Computed values

Formula & Symmetry & System & Functional & Remark & Result \\
\hline
InAl3N4 & P3m1 & neutral In vacancy, 32-atom cell & HSE06+D4 & - & theoretical HOMO-LUMO energy gap ΔE$_{HL}$ 0.342 eV; largest on-site spin moment 0.604 Bohr magnetons \\
Si$_3$Ge$_2$Sn & No. 156 & P on the Ge site (P$_\text{Ge}$) (site 4 of 4), 1-in-12 replacement & DFT-PBEsol & - & theoretical HOMO-LUMO energy gap ΔE$_{HL}$ 0.000 eV \\
NbFeSb & F-43m & neutral Cu interstitial, 24-atom cell & RPBE+U & doubtful: the moment doesn't fit the electron count, so bands are partly filled on this k-mesh & theoretical HOMO-LUMO energy gap ΔE$_{HL}$ 0.000 eV \\
ordered Bi$_2$Se$_{1.5}$Te$_{1.5}$ & No. 8 & neutral Te vacancy (V$_\text{Te}$) (site 1 of 3), 30-atom supercell & DFT (LDA) & - & theoretical HOMO-LUMO energy gap ΔE$_{HL}$ 0.176 eV \\
BaFe$_2$S$_4$ & No. 173 & Zn on the Fe site (Zn$_\text{Fe}$), 1-in-8 replacement & DFT-PBE & - & theoretical HOMO-LUMO energy gap ΔE$_{HL}$ 0.000 eV \\
BiSb7 & R3m & neutral Sb vacancy (site 1 of 3), 32-atom cell & DFT-r2SCAN & - & theoretical HOMO-LUMO energy gap ΔE$_{HL}$ 0.000 eV \\
CoSbS (cobalt antimony sulfide) & No. 198 & neutral S interstitial (S$_\text{i}$), 24-atom supercell & DFT (LDA) & - & theoretical HOMO-LUMO energy gap ΔE$_{HL}$ 0.000 eV \\
ordered Sn$_{0.25}$Si$_{0.25}$Ge$_{0.5}$ & No. 122 & neutral Ge-on-Sn antisite (Ge$_\text{Sn}$), 32-atom simulation cell, -3% equibiaxial strain parallel to (001) & DFT-PBEsol & - & theoretical HOMO-LUMO energy gap ΔE$_{HL}$ 0.065 eV \\
Al$_3$As$_2$Sb & No. 8 & neutral Sb-on-Al antisite (Sb$_\text{Al}$) (next to 3 As and 1 Sb), 30-atom supercell & HSE06@PBE & - & theoretical HOMO-LUMO energy gap ΔE$_{HL}$ 0.901 eV \\
GeSb$_2$Te$_4$ (GST124) & No. 160 & - & LAK & - & theoretical HOMO-LUMO energy gap ΔE$_{HL}$ 0.192 eV \\
trigonal Te & P3121 & - & DFT-PBEsol & - & theoretical HOMO-LUMO energy gap ΔE$_{HL}$ 0.000 eV \\
InGe$_2$BiSe$_5$ & No. 156 & Sb on the Ge site (Sb$_\text{Ge}$) (site 2 of 2), with 25% antimony & DFT (LDA) & - & theoretical HOMO-LUMO energy gap ΔE$_{HL}$ 0.000 eV \\
InGa$_2$Al$_3$N$_6$ & No. 1 & neutral Ga vacancy (V$_\text{Ga}$) (site 1 of 2), 24-atom supercell & DFT-HSE06 & - & theoretical HOMO-LUMO energy gap ΔE$_{HL}$ 0.726 eV; total spin magnetic moment of the cell 3 Bohr magnetons; largest on-site spin moment 0.548 Bohr magnetons \\
In$_3$P$_2$As & No. 25 & neutral As interstitial (As$_\text{i}$), 24-atom supercell & DFT-r2SCAN & - & theoretical HOMO-LUMO energy gap ΔE$_{HL}$ 0.086 eV \\
W3MoS8 & Pmm2 & neutral S-on-W antisite (site 1 of 3), 24-atom cell & HSE06@PBE & - & theoretical HOMO-LUMO energy gap ΔE$_{HL}$ 0.633 eV \\
ReSTe & No. 216 & - & PW91 & - & theoretical HOMO-LUMO energy gap ΔE$_{HL}$ 0.082 eV \\
MnSO4 & Cmcm & N substituting for O (3-fold site), 12.5% N & DFT-PBEsol & - & theoretical HOMO-LUMO energy gap ΔE$_{HL}$ 0.000 eV \\
ordered Ge$_{0.9}$Si$_{0.1}$ & No. 160 & - & WC & - & theoretical HOMO-LUMO energy gap ΔE$_{HL}$ 0.149 eV \\
PbCdSTe & No. 160 & As on the S site (As$_\text{S}$), with 25% arsenic & revPBE & - & theoretical HOMO-LUMO energy gap ΔE$_{HL}$ 0.000 eV \\
hexagonal chromium disilicide & - & neutral Cr vacancy (V$_\text{Cr}$), 27-atom supercell & DFT (LDA) & - & theoretical HOMO-LUMO energy gap ΔE$_{HL}$ 0.000 eV \\
GeSi5 & Cmc21 & P substituting for Ge, 16.7% P & DFT-r2SCAN & - & theoretical HOMO-LUMO energy gap ΔE$_{HL}$ 0.000 eV \\
SnSi2 & P3m1 & - & PW91 & - & theoretical HOMO-LUMO energy gap ΔE$_{HL}$ 0.087 eV \\
CdHg2SeTe2 & P3m1 & - & DFT-HSE06 & - & theoretical HOMO-LUMO energy gap ΔE$_{HL}$ 0.066 eV \\
ordered GaTe$_{0.5}$Se$_{0.5}$ & No. 187 & - & DFT (LDA) & - & theoretical HOMO-LUMO energy gap ΔE$_{HL}$ 0.031 eV \\
CdHgSTe & No. 160 & Cl on the Te site (Cl$_\text{Te}$), 1-in-7 replacement & rev-vdW-DF2 & - & theoretical HOMO-LUMO energy gap ΔE$_{HL}$ 0.000 eV \\
InGaAs2 & P1 & neutral H interstitial, 24-atom cell & DFT-PBE & - & theoretical HOMO-LUMO energy gap ΔE$_{HL}$ 0.000 eV \\
Ga$_4$Te$_2$SeS & No. 156 & Sb on the S site (Sb$_\text{S}$), 1-in-4 replacement & PBE+D3(BJ) & - & theoretical HOMO-LUMO energy gap ΔE$_{HL}$ 0.000 eV \\
PbSnSSe & No. 160 & Ga on the Sn site (Ga$_\text{Sn}$), 1-in-7 replacement & DFT-r2SCAN & - & theoretical HOMO-LUMO energy gap ΔE$_{HL}$ 0.000 eV \\
zinc-blende CdTe & F-43m & Bi substituting for Te, 1 in 16 & DFT-HSE06 & - & theoretical HOMO-LUMO energy gap ΔE$_{HL}$ 0.032 eV \\
low-temperature Mn$_4$Al$_{11}$ & - & Cr on the Mn site (Cr$_\text{Mn}$) (site 1 of 2), 1-in-8 replacement & DFT-PBE & - & theoretical HOMO-LUMO energy gap ΔE$_{HL}$ 0.000 eV \\
W$_3$MoSe$_5$Te$_3$ & No. 156 & neutral Te vacancy (V$_\text{Te}$) (site 1 of 3), 36-atom supercell & optB88-vdW & - & theoretical HOMO-LUMO energy gap ΔE$_{HL}$ 0.104 eV \\
In$_3$Al$_3$P$_2$Sb$_4$ & No. 156 & Si on the P site (Si$_\text{P}$) (next to 4 Al), with 25% silicon & DFT-PBEsol & - & theoretical HOMO-LUMO energy gap ΔE$_{HL}$ 0.000 eV \\